r2SCAN run on VOF₃ (space group No. 88) finished: formation enthalpy = -2.85 eV atom⁻¹
r2SCAN+rVV10 run on Sb₂Te₃ (space group No. 62) finished: calculated density = 6.18 g/cm3, decomposition energy (negative if stable) = 29 meV per atom, crystal binding energy relative to isolated atoms = 2.72 eV atom⁻¹; vs experiment: Sb2Te3 (R-3m): cohesive energy = 2.53 eV per atom (heats of formation); Sb2Te3 (rhombohedral, R-3m): density = 6.5 g/cm³
HSE06 run on Ti₄MgO₉ (space group No. 2) finished: calculated smallest direct band-gap energy Eg,dir = 4.11 eV, calculated density = 4.13 g/cm3, decomposition energy (negative if stable) = 43 meV per atom
harmonic phonons (r2SCAN+U, with PBEsol+U's Born charges) run on Ni2FeF6 (space group P42/mnm) finished: r2SCAN+U frequency of the lowest zone-center optical mode (imaginary reported as negative) = 61 cm^-1, max. phonon frequency at q = 0 (r2SCAN+U, without NAC) = 527 cm^-1, minimum phonon frequency over cell-doubling q-points calculated with r2SCAN+U (negative values indicate imaginary modes) = 51 cm^-1, largest imaginary phonon frequency (r2SCAN+U, reported as negative, 0 if none) = 0 cm^-1, highest r2SCAN+U phonon frequency = 542 cm^-1, average vibrational frequency from r2SCAN with a Hubbard U correction = 281 cm^-1
r2SCAN run on Pd₄Ni₄Co (space group No. 139) finished: magnetization M = 0.74 μ_B/atom
Meep, on r2SCAN with the gap of HSE06 run on 3R-RhAgO₂, gap: HSE06, wavelength: 248, period: 100, width: 30, height: 150 finished: WGP extinction ratio at 248 nm = 44.6 dB, wire-grid polarizer transmittance at 248 nm = 41 %
HSE06 run on CsKMg2H2F4 (space group Pmmm) finished: calculated E_gap = 6.73 eV
r2SCAN run on W₃Sn₂Ti₃CdO₁₈ (space group No. 2) finished: calculated E_gap = 1.60 eV
r2SCAN run on YBaTlSi₃O₉ (space group No. 2) finished: bulk modulus B0 = 88 GPa
r2SCAN run on MgBa₂Sb₂O₈ (space group No. 12) finished: atomic volume = 15.7 Å³/atom
r2SCAN run on MgRhIn (space group P-62m) finished: atomic volume = 17.8 Å³/atom
PBEsol run on GaAl2C (space group P3m1) finished: atomic volume = 13.9 Å³/atom